Simulation summary

Formula & Symmetry & Case & observed & Method & Remark & Result \\
\hline
Ba3Al2N4 & Pnna & - & density 5.457 g/cm³ (orthorhombic, single crystal, calculated from lattice parameters) & DFT-r2SCAN & - & density 5.44 g/cm³; ΔE vs. competing phases -54 meV per atom; atomization energy per atom 4.73 eV per atom \\
orthorhombic Y2TiO5 & Pnma & - & - & DFT-HSE06 & - & high-frequency relative permittivity 3.83; lowest optical phonon frequency at Γ 88 cm⁻¹; highest phonon frequency at Γ with the non-analytical term correction 905 cm⁻¹ \\
GaNaTe2 & #122 & - & - & r2SCAN+rVV10 & - & theoretical smallest direct gap 1.97 eV \\
trigonal Sc$_5$S$_4$ & P-3m1 & - & - & DFT-PBEsol & - & Allen–Dynes logarithmic average frequency 19.5 meV; λ$_L$ (clean limit) 94 nm; superconducting coherence length in the clean limit 74 nm; spread of SC gap Δ(k) over the FS 51 %; λ$_{ep}$⟨(ħω)²⟩ 307 meV² \\
Ra4Ba & I4/m & - & - & DFT-r2SCAN & - & theoretical energy band gap 0.0 eV \\
tetragonal La$_2$ZnO$_2$S$_2$ & P4$_2$/nmc & temperature: 300 & - & Boltzmann equation in PET-MAD, on a structure that the potential relaxed and DFT didn't & - & direction-averaged lattice thermal conductivity at 300 K from the phonon BTE with a machine-learning interatomic potential 7.26 W/mK; lattice thermal conductivity along the most conductive direction at 300 K from the Boltzmann transport equation with a machine-learned potential 9.42 W/mK; lowest directional lattice thermal conductivity at 300 K from the Boltzmann transport equation with a machine-learning interatomic potential 2.95 W/mK; lattice thermal conductivity anisotropy ratio κ$_{max}$/κ$_{min}$ at 300 K (BTE, machine-learned potential) 3.19; Tr(κ$_L$)/3 of the isotope-pure crystal at 300 K from the phonon Boltzmann equation with an ML interatomic potential 7.35 W/mK; MLIP-predicted mean relative line width of the phonon modes at 300 K from the Peierls-Boltzmann equation 1.6 % \\
rhombohedral Ba$_2$Au$_2$Te & R-3m & - & - & r2SCAN+rVV10 & - & volume per atom 34 A^3/atom \\
TlWB3O8 & P1 & - & - & DFT-PBEsol & - & E$_{form}$ -2.2 eV per atom \\
SbOF3 & P-1 & - & - & r2SCAN+rVV10 with independent particles and HSE06's gap, at 589 nm & - & birefringence Δn at 589 nm for a photon energy below the direct gap 0.101; refractive index n at 589 nm (below the direct band gap) 1.64 \\
BaCdC4 & Fmmm & wavelength: 450, thickness: 10 & - & PBEsol, for the best-conducting or the mean polarisation & above a zero of ε1 at 3.54 eV that is too damped to count & lowest plasmon excitation energy (polarization-averaged or polarized along the best-conducting direction) 6.22 eV \\
rhombohedral Tl$_4$SrHgS$_4$ & R-3m & - & - & r2SCAN+rVV10 & - & E$_{form}$ -0.8 eV per atom \\
tetragonal ordered Ga$_{0.5}$Al$_{0.5}$Sb & I-42d & - & - & DFT-HSE06 & - & volume per atom 29 A^3/atom \\
monoclinic La$_2$FePdO$_6$ & C2/m & transition: Curie & - & r2SCAN linear response & - & Weiss constant θ from linear-response J$_{ij}$ 15 K \\
Cs4BaI6 & Immm & - & - & r2SCAN, of the electrons alone & - & birefringence Δn 0.020; refractive index 1.798 \\
monoclinic KPH$_2$S$_4$ & P2$_1$ & - & - & r2SCAN+rVV10 & - & theoretical smallest direct gap 3.38 eV \\
YCuSi & P63/mmc & - & - & DFT-r2SCAN & - & density 5.37 g/cm³; ΔE vs. competing phases -69 meV per atom; atomization energy per atom 4.96 eV per atom; DOS(E$_F$) 0.41 per eV per atom \\